Simulation summary

At the r2SCAN+U shifted to the HSE06 gap level, BiMn3O8 in P4332 shows a refractive index at long wavelengths of 2.52, an electronic permittivity of 6.33, a refractive index at 589 nm of 2.84, an onset of direct absorption at 1 per μm of 2.20 eV, a calculated onset above band gap of 0.61 eV and an onset of direct absorption at 10 per μm of 2.60 eV.

According to r2SCAN + SOC, Cs4PtTe in P4/mmm has a valence spin splitting of 0.00 meV, a valence spin splitting coefficient α of 0.00 eV Å, a conduction spin splitting of 0.00 meV and a conduction spin splitting coefficient α of 0.00 eV Å.

According to r2SCAN shifted to the HSE06 gap, NaMoSbO5 in P21/c has a refractive index at long wavelengths of 1.97, an electronic permittivity of 3.89, a refractive index at 589 nm of 2.03, a birefringence at long wavelengths of 0.023, a birefringence at 589 nm of 0.031 and a Abbe number of 22.

At the r2SCAN level, SrTiV2O8 in C2/m shows an electron effective mass of 1.30 m_e.